Crystal, Symmetry, Method, Plasma frequency [eV], Rms Fermi velocity [×10⁵ m/s], Resistivity times mean free path [×10⁻¹⁶ Ω m²], Lowest plasma frequency [eV], Highest plasma frequency [eV], Resistivity times mean free path along best axis [×10⁻¹⁶ Ω m²]
Ir4PdB4, No. 2, DFT (r2SCAN), 3.17, 3.79, 20.6, 2.58, 3.61, 16.3
PrMn7O12, R-3, r2SCAN+U, 1.95, 3.84, 53.1, 1.73, 2.06, 46.9